Computed values

[PBE+D3(BJ)] Cu in Fm-3m (remark: doubtful): electronic DOS in a window of about ±0.4 eV centered on the Fermi energy = 0.296 states/eV per atom
[DFT-r2SCAN] Pd2Si in Fm-3m, copper substitutional on palladium, site fraction 1/16: ΔE_sub = 1.24 eV